First-principles data

Calculations on Mg2ZnS3 [P63/mcm] (keeping the Mg2ZnSe3 lattice) with r2SCAN yield a mean nearest-neighbour distance of 2.474 angstrom and a first-shell ⟨d⟩ at the S site of 2.333 angstrom.
Calculations on BiSbAlS4Br [Cm] with HSE06+D3(BJ) yield an average volume per atom of 22.0 Å3/atom.
With PBEsol, we obtain for InPS2Se2 [P1] an average volume per atom of 25.6 Å3/atom.
Calculations on Li2HfN2 [P-3m1] with r2SCAN0 yield a calculated band gap of 3.96 eV.
Calculations on K2YInO4 [P2/m] with MVS yield a calculated minimum direct energy gap of 3.776 eV.
With HSE06, we obtain for TiSi3C4 [R3m] a calculated minimum direct energy gap of 2.367 eV, a harmonic mean of the directional hole effective masses of 0.674 m₀, a VRH shear modulus G of 98.95 GPa, a VRH-averaged elastic modulus E of 257.2 GPa, a C11 of 439.9 GPa and a C12 of 113.7 GPa.
With LAK, we obtain for CsSnO6I [P312] a calculated minimum direct energy gap of 3.253 eV.
Calculations on ZrSe2Br2 [C2/m] (-3.6% (001) biaxial strain) with r2SCAN+rVV10 yield a calculated band gap of 1.54 eV.
With r2SCAN, we obtain for La2TaNb3Au4 [C222] a volumetric mass density of 11.57 g/cm^3, a mean nearest-neighbour distance of 2.871 angstrom, an a-axis length of 5.559 angstrom, a b-axis length of 14.07 angstrom, a lattice constant c of 5.599 angstrom and a mean bond length between the Au site and its 5 nearest neighbours of 2.871 angstrom.
Calculations on V3Ni2 [I4/mmm] with PET-OMat-S (machine-learned potential) yield a lowest optical phonon frequency at Γ (imaginary shown as negative) of 110.5 cm⁻¹.
With Stillinger-Weber (force field), we obtain for ZnCd3SSe2Te [Cm] (uniaxial strain ∥ [010]: +3%) (remark: without LO-TO splitting) a highest optical phonon frequency at Γ of 392 cm⁻¹.
With PET-OMat-S (machine-learned potential), we obtain for Pd4Au4Ge [I4/mmm] a C44 of 32.83 GPa, a Poisson's ratio from the Hill-averaged bulk and shear moduli of 0.401, a speed of sound (longitudinal, polycrystalline) of 3.483 km/s, a polycrystalline shear wave velocity of 1.414 km/s and a Debye temperature derived from elastic moduli of 186.7 K.
With PBEsol, we obtain for AgTaO3 [R-3] a lowest optical phonon frequency at Γ (imaginary shown as negative) of 69.78 cm⁻¹.
Calculations on KRbMg2Bi2 [P4mm] with LDA yield an average volume per atom of 32.6 Å3/atom.
With HSE06, we obtain for PbCd5S6 [R3] (keeping the PbCd5Se6 lattice) a mean nearest-neighbour distance of 2.666 angstrom and a mean bond length between the S site and its 4 nearest neighbours of 2.713 angstrom.
With AM05, we obtain for NaO3 (sodium ozonide) [Imm2] a density of states within about 0.2 eV of the Fermi energy of 0.350 states/eV per atom and an average band velocity magnitude at EF of 2.150 10⁵ m/s.
With PET-MAD-S 1.6 (machine-learned potential), we obtain for BaMgAlSn2 [I-4m2] (+0.75% shear strain between [001] and [100]) a lowest optical phonon frequency at Γ (imaginary shown as negative) of 47.00 cm⁻¹.
With PET-MAD-S 1.6+D3(BJ) (machine-learned potential), we obtain for ZnHg3Se4 [P-43m] an alloy formation enthalpy from the F-43m parent compounds ZnSe and HgSe of 9.984 meV/atom.
With PBEsol, we obtain for ordered Mg0.5Zn0.5O [P-4m2] (uniaxial strain ∥ [001]: +2%) a strain-induced change in total energy of 0.667 meV/atom and an axial stress under uniaxial loading (tensile positive) of 1.087 GPa.
Calculations on AcF2I [P-3m1] with HISS yield a calculated minimum direct energy gap of 5.821 eV.
With r2SCAN+SOC, we obtain for SrMn2Sb2 [P-3m1] (+1% biaxial strain in the (0001) plane) (remark: not the ground state) a net magnetic moment μ of 1.78 μ_B/atom.
Calculations on ScPtRhZn [I-4m2] with HSE06 yield a calculated band gap of 0.00 eV.
With r2SCAN, we obtain for HfZrZn [P63/mmc] a c-axis resistivity scaling figure of merit (ρ0λ) of 8.722 10⁻¹⁶ Ω m².
Calculations on Mg2Sn2P3As [C2] with r2SCAN (remark: without LO-TO splitting) yield a highest optical phonon frequency at Γ of 357 cm⁻¹.